We ran RPBE-D3//r²SCAN+rVV10 on Si₂H₆ adsorption complex on hydroxylated m-HfO₂(1̄11) (2.3 terminal OH/nm², 2.3 bridging OH/nm², 2.3 H₂O/nm²) (0.76 intact molecules per nm²) (remark: not checked against measurements) and found that its energy of adsorption, negative when adsorption is favorable is -0.46 eV.

We ran HSE06-D3//r²SCAN+rVV10 on N₂H₄ adsorbate on a fluorinated α-Al₂O₃(0001) slab, 15.3 bridging F atoms/nm² (0.73 intact molecules per nm²) (remark: not checked against measurements) and found that its energy of adsorption, negative when adsorption is favorable is -0.26 eV.

When Al(C₂H₅)₃ on Al-terminated RuAl(100) is calculated with RPBE//rev-vdW-DF2 (remark: the same calculation in rev-vdW-DF2 missed its lab check), the E_ad (negative = bound) is -0.30 eV and the E_f [reference phases: Al(s), CH₄(g), H₂(g)] is 4.66 eV.

We ran RPA@PBEsol//r²SCAN+rVV10 on HCl on amorphous Si₃N₄ bearing F and NH at 4.3 and 4.3 per nm², respectively (0.86 intact molecules per nm²) (remark: not checked against measurements; one small patch, and a learned potential made the glass; the surface is metastable, as it has a lower form) and found that its energy of adsorption, negative when adsorption is favorable is -0.27 eV.

When surface-bound SiF₄ on silicon-terminated tetragonal MoSi₂(112) is calculated with rev-vdW-DF2 (remark: this method missed its lab check), the E_ad (negative = bound) is -0.22 eV and the formation energy relative to HF(g), SiH₄(g) and H₂(g) is -5.37 eV.

When atomic Cl adsorbed on Al-terminated θ-CuAl2(001) is calculated with rev-vdW-DF2 (remark: this method missed its lab check), the E_ad (negative = bound) is -3.90 eV and the E_form using HCl gas and H₂ gas as references is -1.62 eV.

We ran ωB97M-V//r²SCAN+rVV10 on adsorbed CF₃COOH on TMS-capped α-cristobalite SiO₂(101), 2.4 O-TMS/nm² and 2.4 OH/nm² (0.61 intact molecules per nm²) (remark: not checked against measurements; distant slab atoms move, so it may depend on the cell's size; one of several forms of this termination; at best metastable, as a reacted form is lower in r2SCAN+rVV10) and found that its energy of adsorption, negative when adsorption is favorable is -0.86 eV.

We ran optB88-vdW//rev-vdW-DF2 on Rh(CH3COCHCOCH3)3 adsorbed on the (111) face of rhodium (acac: acetylacetonate) (remark: the same calculation in rev-vdW-DF2 missed its lab check) and found that its E_ad (negative = bound) is -2.52 eV and its ΔE_form (ref. Rh(s), CH₄(g), H₂O(g), H₂(g)) is 13.61 eV.